orthorhombic AuYSrSTe2 [#63]
functional: DFT-PBEsol
remark: doubtful
mean electronic relative permittivity: 10.54
long-wavelength refractive index (mean over directions): 3.247

rhombohedral BiTi2NaO6 [#146]
functional: TM
formation energy: -2.55 eV/atom

trigonal BiTiLaO6 [#149]
functional: DFT-HSE06
calculated band gap: 3.44 eV

trigonal Cd6S2SeTe3 [#156]
functional: r2SCAN+D3(BJ)
hole mass (harmonic mean over directions): 0.267 m_e